{"compound": "monoclinic InGa₂AlO₆", "space_group": "Cm, No. 8", "method": "r²SCAN", "formation energy per atom [eV per atom]": -2.3}
{"compound": "monoclinic trititanium pentaoxide", "space_group": "C2/m, No. 12", "method": "r²SCAN", "net spin moment [μB/atom]": 0.0}
{"compound": "rhombohedral Ga₁₂Al₄AsP₁₅", "space_group": "R3m, No. 160", "method": "r²SCANh", "net spin moment [μB/atom]": 0.0}
{"compound": "monoclinic In₃₁RuTe₁₆Se₃₂ (201̄) surface", "space_group": "Cm, No. 8", "method": "r²SCAN+rVV10", "remark": "may be polar", "surface formation energy [J/m2]": 0.5}
{"compound": "cubic tantalum(II) oxide", "space_group": "Pm3̄m, No. 221", "method": "PBEsol", "net spin moment [μB/atom]": 0.0}
{"compound": "Ag16InGa8Al7Se32", "space_group": "I-4", "method": "HSEsol", "calculated band gap with SOC [eV]": 1.63, "ρ [g/cm³]": 5.47, "decomposition energy (negative if stable) [meV/atom]": 1}
{"compound": "tetragonal YCuOSe", "space_group": "P4/nmm, No. 129", "method": "HSEsol", "net spin moment [μB/atom]": 0.0}
{"compound": "monoclinic InSbS₄", "space_group": "P2/m, No. 10", "method": "rev-vdW-DF2", "ρ [g/cm³]": 4.41, "decomposition energy (negative if stable) [meV/atom]": 96}
{"compound": "orthorhombic TiSnO₄", "space_group": "Cmmm, No. 65", "system": "put: donor, on: cation, density: saturated, kelvin: 300, level: hse06", "method": "py-sc-fermi, on HSE06's dopant levels and band edges", "common logarithm of the dissolved donor density ND in atoms per cubic centimetre": 18.6}
{"compound": "tetragonal NdCu₂Ge₂", "space_group": "I4/mmm, No. 139", "method": "r²SCAN", "elastic shear modulus [GPa]": 62, "E [GPa]": 156}
{"compound": "rhombohedral aluminium monoselenide", "space_group": "R3̄m, No. 166", "method": "G0W0 from r²SCAN", "calculated G₀W₀ quasiparticle band gap [eV]": 2.30}
{"compound": "orthorhombic Cu₃TaSe₂S₂ (110) surface", "space_group": "Cmm2, No. 35", "system": "atoms: as cut", "method": "HSE06, as a correction to r²SCAN", "ionisation potential at the HSE06 level [eV]": 4.81, "electron affinity (EA) from the HSE06 hybrid functional [eV]": 2.15}
{"compound": "monoclinic LaNb₃O₉", "space_group": "C2/m, No. 12", "method": "r²SCAN", "ion-clamped dielectric constant (r²SCAN)": 5.33}
{"compound": "Ni5(TeO3)4Br2", "space_group": "C2/c", "system": "scheme: MBD-FI, parts: layers", "method": "HSE06 without dispersion (on r²SCAN+U+rVV10's structures)", "HSE06 interlayer binding energy without van der Waals correction [meV Å⁻²]": 6.8}
{"compound": "orthorhombic RuIrO₄ (130) surface", "space_group": "Cmmm, No. 65", "method": "r²SCAN", "workfunction [eV]": 5.6}
{"compound": "cubic Ta₄C₃N (100) surface", "space_group": "Pm3̄m, No. 221", "method": "r²SCAN", "remark": "on the TaC side of (100), N next to Ta, H to C", "r2SCAN dissociative adsorption energy of NH₃ (adjacent fragments) [eV]": -0.29}